DFT results

compound, space group, method, remark, result, lab value
Al2B4N3Sb3, Amm2, r²SCAN+rVV10, -, density 4.168 g cm⁻³; mean nearest-neighbor separation 1.778 Å; lattice parameter along the a axis 6.717 Å; unit-cell edge length b 3.383 Å; lattice constant c 17.69 Å; average distance from the Sb site to its first coordination shell 2.154 Å, -
bunsenite (NiO), -, r2SCAN, not the ground state; doubtful, incompressibility 216 GPa, bulk modulus = 191 GPa
K2Na3F5, I4/mmm, PBE, -, calculated smallest valence-to-conduction band gap at the same k-point 5.935 eV, -
LiPdO6Cl, P312, PBE, without LO-TO splitting, highest optical phonon frequency at Γ 688 cm⁻¹, -